First-principles data

| formula | space group | case | functional | remark | result | experimental value |
|---|---|---|---|---|---|---|
| Y₆AsBi₄Sb | No. 5 | - | SevenNet-l3i5 (machine-learned potential) | - | volume per atom 30 A^3/atom | - |
| Ti₂Mo₂Rh | No. 139 | (110) facet, 6.6 Å film | PET-OMat-S (machine-learned potential) | - | E_surf 2.3 J/m² | - |
| In₆SnP₄As₂Sb | No. 5 | far pair | CHGNet 0.3.0 (machine-learned potential) | doubtful: the cell, or its vacuum, may be too small for this result | pair interaction energy E_int (negative values indicate attraction) -0.028 eV | - |
| Sc4In2AlN7 | Imm2 | neutral N vacancy (site 1 of 7), 28-atom cell | HSE06 | - | computed largest energy gap near the Fermi level 1.563 eV; computed energy separation between the highest filled and lowest empty states 0.000 eV | - |
| Fe₃Al (triiron aluminide) | No. 139 | (100) facet, 10.0 Å film | PBEsol | - | ⟨d_NN⟩ 2.406 Å; film thickness (nucleus to nucleus) 8.306 Å; closest atom–atom distance 2.343 Å | - |
| HgGa2Se3Te | P1 | Ag substituting for Hg, 1 in 5 | SevenNet-0 (machine-learned potential) | - | energy of substitution 0.2 eV | - |
| L21 Zr₂TiAl | - | - | r2SCAN+D3(BJ)-ATM | - | volume per atom 20 A^3/atom | - |
| MnFe2Co3 | Cmmm | (010) surface, 8.0 Å film | LDA | doubtful: it includes the strain energy of another functional's geometry | E_surf 3.1 J/m² | - |
| MnNiP | P4/nmm | (100) surface, 8.4 Å film | PBEsol+DMFT | - | largest persistent d-electron local moment in the paramagnet 3.683 μ_B; max. d-shell μ_inst 3.804 μ_B | - |
| hexagonal Gd2O3 | P-3m1 | Mo substituting for Gd, 1 in 12 | HSE06 | doubtful | computed largest energy gap near the Fermi level 3.415 eV | undoped Gd2O3 (bixbyite, Ia-3): band gap = 5.3 eV |
| Hf₄SnS₃Se₇ | No. 156 | - | rVV10 | - | formation energy -1.2 eV/atom | - |
| Cu5ZnO8 | F-43m | neutral Zn-on-Cu antisite (6-fold site), 28-atom cell | r²SCAN | - | average outward movement of the atoms coordinating the defect site 0.071 Å; displacement d_max of the most displaced host atom 0.102 Å | - |
| Y7TaIr6Au2 | Imm2 | far pair | PBEsol | - | average DOS within approximately ±0.4 eV of the Fermi level 0.607 states/eV per atom; pair interaction energy E_int (negative values indicate attraction) -0.381 eV | - |
| Fe2Si | P-62m | - | PET-OMat-S (machine-learned potential) | - | formation energy -0.3 eV/atom | Fe2Si (phase not stated): formation enthalpy = -77.9 kJ/mol |
| Y₄Ga₂O | No. 139 | (100) facet, 11.2 Å film | r2SCAN+D3(BJ) | - | average DOS within approximately ±0.2 eV of the Fermi level 0.596 states/eV per atom | - |
| IrGaO₄ | No. 109 | - | MACE-MPA-0 (machine-learned potential) | - | volume per atom 11 A^3/atom | - |
| In₅P₂As₃ | No. 119 | (100) facet, 6.4 Å film | r²SCAN | - | E_surf 0.7 J/m² | - |
| CuMn₂Ge₂ | No. 13 | As(Ge) (6-fold site), 1 in 12 | r²SCAN | - | average DOS within approximately ±0.4 eV of the Fermi level 0.449 states/eV per atom; spin polarization P close to the Fermi level -4.95 %; cell spin magnetic moment 31.34 μ_B; max. atomic spin moment m_s 3.172 μ_B | - |
| W₃Se₂Te₄ | No. 187 | Br(Se), 1 in 8 | HSEsol | - | computed energy separation between the highest filled and lowest empty states 0.000 eV | - |
| wurtzite boron monophosphide | No. 186 | (101̄0) facet, 13.8 Å film | r²SCAN | - | ⟨d_NN⟩ 1.923 Å; film thickness (nucleus to nucleus) 11.98 Å; closest atom–atom distance 1.823 Å | - |
| Ti4TaFe5 | P4/mmm | - | EAM (force field) | - | volume per atom 14 A^3/atom | - |
| Mg₄Au₃Cu | No. 166 | Pd(Au) (14-fold site), 1 in 12 | WC | doubtful: it includes the strain energy of another functional's geometry | energy of substitution -0.2 eV | - |
| Zr₆ZnN | No. 2 | - | HISS | - | average DOS within approximately ±0.4 eV of the Fermi level 0.560 states/eV per atom | - |
| Cr₂PdTe₆ | - | neutral v(Te) in a sheet, 36-atom cell | PBEsol | - | work function φ 4.8 eV | - |
| C40 chromium disilicide | No. 180 | - | optB86b-vdW | - | computed largest energy gap near the Fermi level 0.370 eV; computed energy separation between the highest filled and lowest empty states 0.370 eV | band gap = 0.35 eV (C40, single crystal) |
| Ta₂W₉Mo | - | (10-10) film, about 8 Å thick ({211} on the underlying cubic axes) | r²SCAN | - | work function φ 4.3 eV | - |
| LaAuN | No. 129 | neutral v(N), 24-atom cell | r²SCAN | - | average DOS within approximately ±0.4 eV of the Fermi level 0.270 states/eV per atom | - |
| YZrGe | P4/nmm | (100) surface, 4.1 Å film | HSE06 | - | average DOS within approximately ±0.2 eV of the Fermi level 1.076 states/eV per atom | - |
| Zr₂FePd₉ | No. 123 | neutral Cᵢ, 24-atom cell | r²SCAN | - | displacement d_max of the most displaced host atom 0.130 Å | - |
| AgCuAu₂Sn₂ | No. 67 | (110) facet, 5.3 Å film | PBEsol | - | E_surf 0.7 J/m² | - |
| MgCu₂SiS₄ | No. 121 | (100) facet, 10.8 Å film | HSE06 | - | ionization potential 6.6 eV | - |
| Ti₃PtSi₄ | No. 6 | neutral v(Pt), 32-atom cell, from the pure elements | HSE06 | doubtful: it includes the strain energy of another functional's geometry | defect formation enthalpy ΔH_f 1.8 eV | - |